First-principles data

Q: What does HSE06 hybrid DFT give for SrPtAs in No. 109?
A: The electronic DOS in a window of about ±0.2 eV centered on the Fermi energy is 0.310 states/eV per atom.

Task: estimate the HSE06 hybrid DFT result for a neutral Ta interstitial in TaNiTe2 in Pmna (32-atom cell).
Answer: electronic DOS in a window of about ±0.4 eV centered on the Fermi energy 0.302 states/eV per atom

Q: What does rVV10 give for a sheet of ordered Hf0.8Zr0.2SSe in No. 8 (1 layer)?
A: The CBM depth below vacuum is 5.12 eV.

Q: What does HSE06 hybrid DFT give for AuCu3Al2 in No. 141?
A: The electronic DOS in a window of about ±0.4 eV centered on the Fermi energy is 0.188 states/eV per atom.

Q: What does r2SCAN meta-GGA give for ordered Ga1.5Al1.5N2As in No. 156?
A: The electronic DOS in a window of about ±0.4 eV centered on the Fermi energy is 0.091 states/eV per atom.

Q: What does DFT (PBEsol) give for the point defect Sn_Sb in RhSbSe in No. 198 (1 in 16) (remark: doubtful)?
A: The substitutional energy is 0.59 eV.

Q: What does r2SCAN meta-GGA give for the point defect Se_Ru in pyrite-type ruthenium dioxide (1 in 8)?
A: The electronic DOS in a window of about ±0.4 eV centered on the Fermi energy is 0.522 states/eV per atom.

Q: What does r2SCAN meta-GGA give for a (001) film of RbNaMgO2 (about 9 Å thick (on the ordered crystal's own axes), with K for the outermost Rb)?
A: The ionization potential is 3.82 eV.

Task: estimate the r2SCAN meta-GGA result for TaCoAl2(1 1 0) in No. 123 (6.0 Å film).
Answer: average nearest-neighbor distance ⟨d_NN⟩ 2.530 angstrom, film thickness t from the outermost nuclear positions 4.074 angstrom and shortest interatomic distance 2.425 angstrom

Task: estimate the PET-OMat-S (machine-learned potential) result for MgScIrNi(1 1 0) in No. 216 (8.8 Å film).
Answer: surface energy σ 1.45 J/m2

Task: estimate the HSE06 hybrid DFT result for the neutral point defect V_Ca in CaB2S4 in No. 9 (42-atom cell) (remark: doubtful: a hybrid seldom loses a moment, so this one has probably kept a false state from its start).
Answer: calculated largest eigenvalue gap in the neighborhood of the Fermi level 3.022 eV, calculated ε(lowest unoccupied) − ε(highest occupied) 0.120 eV, net μ_spin per cell 0.000 μB and max. atomic spin moment m_s 0.167 μB

Task: estimate the r2SCAN+D3(BJ) result for the point defect Ge_As in ordered InP0.75As0.25 in No. 24 (1 in 4) (remark: doubtful).
Answer: net μ_spin per cell 0.318 μB and max. atomic spin moment m_s 0.079 μB

Q: What does LAK give for magnesium orthogermanate(0 1 0) in No. 55 (9.0 Å film) (remark: doubtful: it includes the strain energy of another functional's geometry)?
A: The surface energy σ is 1.52 J/m2.

Q: What does DFT (PBEsol) give for TaNbMnB4(0 1 0) in No. 44 (6.4 Å film)?
A: The average nearest-neighbor distance ⟨d_NN⟩ is 1.970 angstrom, the film thickness t from the outermost nuclear positions is 4.807 angstrom and the shortest interatomic distance is 1.729 angstrom.

Q: What does DD-RSH-CAM give for Fr3KCl4 in No. 65?
A: The calculated E_g is 7.65 eV.

Task: estimate the r2SCAN meta-GGA result for the neutral point defect Sc_i in ScTi2Al4 in No. 139 (28-atom cell, from the pure elements).
Answer: defect formation energy 2.30 eV